{"compound": "InGaZnO4 (amorphous)", "system": "Ga atom (bonded to 4 O; 2.94 Å from the defect) at interstitial H (charge +1; as a hydroxyl; nearest metals Ga at 2.3 Å, In at 2.6 Å, Ga at 2.6 Å, Zn at 2.7 Å and Ga at 2.9 Å)", "method": "DFT (r2SCAN)", "remark": "such values missed their lab check; a learned potential made the glass", "quadrupole coupling C_Q of ⁷¹Ga [MHz]": -16.3, "field-gradient asymmetry η": 0.28}